Computed values

bare Co(0001), F atom (in F5W; bonded to W, and to Co of the surface; F-W 1.95 Å, F-surface Co 2.14 Å; one of 2 alike) of the adsorbed product of the step WF6 → WF5* + F*, coverage 1.19 per nm² by PBEsol ΔSCF on r2SCAN+rVV10 geometries (remark: not checked against measurements; the product may have lower forms) -> BE(F 1s) + Φ(adsorbate-free surface) − BE(F 1s, F bonded to W in WF6 gas) -3.81 eV
AlN(0001) with three NH2 and one NH3 per four outermost Al atoms, one on each, F atom (in C4HF5; bonded to C; F-C 1.39 Å; one of 3 alike) of reacted hexafluorobutadiene (split into C4HF5 (with H from the slab, on N) and F (with no bond to the surface)), θ = 1.00 nm⁻² by HSE06 ΔSCF on r2SCAN+rVV10 geometries (remark: not checked against measurements; the slab has an unscreened polarization field; other products may be lower) -> F 1s CLS relative to gas-phase C4F6 (F bonded to C, averaged over 6 atoms) -4.34 eV